Computed values

At the HSE06 level, EuGe2-type CaSi₂ (r²SCAN geometry) shows an a-axis ρ₀λ figure of merit in the constant-mean-free-path approximation of 35.9 ×10⁻¹⁶ Ω m², a resistivity–mean free path product for transport along c, constant-λ approximation of 64.9 ×10⁻¹⁶ Ω m² and a ratio λ/⟨σ⟩ of mean free path to direction-averaged conductivity (constant λ) of 42.2 ×10⁻¹⁶ Ω m².

At the HSE06 level, an As atom occupying an O lattice site (As(O)) in alpha-Al₂O₃ (space group R3̄c, no. 167) (charge 0, spin 1/2, about C2 symmetry, nucleus: O with 4 Al at 1.88 to 1.98 Å, 2.77 Å from the atom with the most spin, mean of 2 alike) shows a ¹⁷O HFC principal value A_ii (lowest in magnitude) of -43.1 MHz, a ¹⁷O A-tensor eigenvalue of intermediate magnitude of -43.2 MHz, an oxygen-17 hyperfine interaction tensor eigenvalue farthest from zero of -70.7 MHz and an A_iso^core(¹⁷O) of 6.83 MHz.

According to RPBE ΔSCF on r2SCAN+rVV10 geometries, a surface Al atom (bonded to 6 Ni and 4 Al, and to Ga of the adsorbate; level with the adsorbate-free surface's top heavy atom) beside reacted GaEt3 (split into C4H10Ga (on Al and Ni) and C2H5 (on Al and Ni)) on clean NiAl(110) (surface coverage 1.08 nm⁻²) (remark: its lab check passed, but had no case like this; its calibration, in a metal, may not carry over; other products may be lower) has an Al 2p3/2 core-level binding energy relative to E_F (calibrated against one experimental peak) of 72.55 eV.

According to B2GP-PLYP-D3(BJ)//ωB97X-D3(BJ), the gas-phase dissociation SnMe(CF3) → SnMe + CF3 (remark: not checked against measurements) has a bond strength (BDE, 0 K) of 2.43 eV.

According to PBEsol + Boltzmann transport with a constant mean free path, ZrPtAl (space group P6̄2c, no. 190) (r²SCAN geometry) (remark: not checked against measurements) has a transverse orbital magnetoresistance ratio averaged over three axes for field times mean free path of 100 T nm of 2.2 %, a transverse orbital magnetoresistance ratio averaged over three axes for field times mean free path of 1000 T nm of 72 %, a relative resistivity change from orbital motion in a longitudinal magnetic field, averaged over three axes at Bℓ = 100 T nm of 1.1 % and a relative resistivity change from orbital motion in a longitudinal magnetic field, averaged over three axes at Bℓ = 1000 T nm of 24 %.

According to r2SCAN, an In atom (neighbours O at 2.13, 2.15, 2.18, 2.18 and 2.36 Å; H at 1.94 Å; nearest metal In at 3.28 Å; 1.94 Å from the defect) at an O vacancy holding one H (charge +1; as H on metal; the missing O was bonded to 4 In; nearest metals In at 2.0 Å, In at 2.1 Å, In at 2.4 Å, In at 2.4 Å and In at 3.7 Å) in amorphous In₂O₃ (remark: not checked against measurements; a learned potential made the glass; without the cell's charged background, about 0.2 eV higher per unit of positive charge; with the core hole its sign may differ) has an initial-state ΔBE(In 1s) vs. the In mean in the defect-free film of 0.30 eV and an initial-state ΔBE(In 1s) vs. the same atom without the defect of 0.28 eV.

According to PBEsol, a supported Mo_2 cluster on bare WC(0001), W-terminated (most stable configuration found, no reaction with the surface) (remark: the same calculation in r2SCAN+rVV10 missed its lab check) has an energy gain per atom on clustering of isolated adatoms (positive if clustering is favorable) of 0.17 eV, a detachment energy of one atom to an isolated adatom of 0.34 eV, a ΔE per atom relative to bulk metal of 1.34 eV and an E_bind per atom, free-atom reference (positive = stable) of 5.78 eV.

According to r2SCAN, the 36 Ga atoms in amorphous oxide with a metal composition of In:Ga:Zn = 1:2:1 (quenched sample no. 4, free of defects) (remark: such values missed their lab check; a learned potential made the glass) has an avg. ⁷¹Ga QCC magnitude (C_Q, all sites) of 16.0 MHz, an average magnitude of C_Q(⁷¹Ga) for the 25 Ga atoms bonded to 4 O of 16.1 MHz and an average magnitude of C_Q(⁷¹Ga) for the 11 Ga atoms bonded to 5 O of 15.9 MHz.

According to rev-vdW-DF2 on r2SCAN+rVV10 geometries, one Li adatom on free-standing monolayer 1H-MoS₂ with a pore made by emptying the three S columns around one ring (remark: the same calculation in r2SCAN+rVV10 missed its lab check) has a maximum binding energy over all sites, relative to the free atom (positive = bound) of 3.20 eV, a ΔE_TS for atom permeation, referenced to the gas-phase atom of -0.59 eV, a ΔE_min (ref. adatom on pristine sheet) of -1.47 eV and a relative energy of the pass-through transition state (zero: adatom on pristine sheet) of 1.13 eV.

At the r2SCAN+rVV10 level, RP-phase Sr₂TiO₄ co-doped with 1 La at the Sr site and 1 Al at the Ti site per 4 f.u. (lowest arrangement found, stress-free, space group Pmm2, the ideal Ruddlesden-Popper cell's axes a ≤ b) (remark: not checked against measurements) shows a cell parameter a of 3.842 angstrom, a unit-cell edge length b of 3.842 angstrom, a unit-cell dimension c of 12.550 angstrom, a cell volume per formula unit of 92.63 Å³, a mean metal–anion–metal bridging angle between octahedra of 177.0 ° and a largest absolute difference between a cell angle and 90° of 0.1 °.

At the transition-state theory on r2SCAN+rVV10 level, MoCl5 adsorbed on amorphous HfO₂ with 6.7×10¹⁴ OH/cm² (1.19 nm² surface unit cell) (remark: not checked against measurements; includes a rearrangement of the surface; one patch of a glass that a learned potential made) shows an Arrhenius E_des for intact molecular desorption at 250 °C of 2.83 eV, a log₁₀ of the Arrhenius prefactor for desorption of the intact molecule, in s⁻¹, at 250 °C of 18.0, a log10 k_des (k_des in s⁻¹) for desorption of the intact molecule at 150 °C of -15.7, a log10 k_des (k_des in s⁻¹) for desorption of the intact molecule at 250 °C of -9.3, a log10 k_des (k_des in s⁻¹) for desorption of the intact molecule at 350 °C of -4.9 and a log10 k_des (k_des in s⁻¹) for desorption of the intact molecule at 450 °C of -1.8.

According to B2GP-PLYP-D3(BJ)//ωB97X-D3(BJ), the gas-phase ion-pair formation e⁻ + GaBr3(OMe2) → GaBr3⁻ + Me2O⁺ + e⁻ (remark: not checked against measurements) has a thermochemical threshold at 0 K of 8.88 eV.

According to PBE0-D3(BJ)//ωB97X-D3(BJ), gaseous Mg(OH)(OMe) (name: hydroxo(methoxo)magnesium) (remark: not checked against measurements) has an IP_vert of 9.37 eV, an IE_ad of 9.08 eV, an EA (adiabatic) of 0.48 eV and a vertical electron detachment energy of the anion of 1.05 eV.

According to r2SCAN-D4//ωB97X-D3(BJ), the gas-phase reaction C6H5NH2 + Si(NH2)(OSiH3)3 → NH3 + Si(OSiH3)3(NHC6H5) (second reactant: a molecular model of an amino group on oxide; surface modeled: silicon oxynitride) (remark: not checked against measurements) has a Δ‡H at 298 K (singlet PES, referenced to separated reactants) of 100.4 kJ mol⁻¹.

According to r2SCAN, an O vacancy with added Cl near the interface of amorphous SiO2 on amorphous InGaZnO4 (1.6 Å into the amorphous SiO2 from interface 1) (remark: one site in one model; shallow levels aren't counted; includes a wider rearrangement of the stack) has a charge state stable throughout the band gap of amorphous InGaZnO₄ of 1 e.

At the r2SCAN on HSE06 geometries level, a P atom occupying a N lattice site (P(N)) in β-Si₃N₄ (charge +1, spin 1/2, on the N site with 3 Si at a mean 1.73 Å, about C3h symmetry, nucleus: N with 3 Si at 1.76 Å, 2.78 Å from the atom with the most spin, mean of 2 alike) (remark: this charge is never the stable one) shows a ¹⁴N nuclear quadrupole coupling constant of -1.65 MHz and a local spin population from Voronoi analysis of 0.119 electrons.